Task: estimate the RPA@r2SCAN result for AgBiO2 (space group R-3m).
Answer: total-energy difference E − E_C2/m 40.12 meV per atom

Task: estimate the r2SCAN+rVV10 result for silver metaborate (space group I-42d, no. 122) (remark: doubtful: two programs disagree under rev-vdW-DF2).
Answer: total-energy difference E − E_C2/m 11.36 meV per atom

Task: estimate the HSE result for gallium oxide (space group R3m, no. 160) (remark: doubtful: it includes the strain energy of another functional's geometry).
Answer: total-energy difference E − E_C2/m 92.17 meV per atom